| Compound | System | Method | Change in the cation's energy on relaxing from the neutral's geometry [eV] | Change in the anion's energy on relaxing from the neutral's geometry [eV] |
|---|---|---|---|---|
| gaseous AsHPh | name: hydrido(phenyl)arsenic | ωB97M-V//ωB97X-D3(BJ) | -0.12 | -0.02 |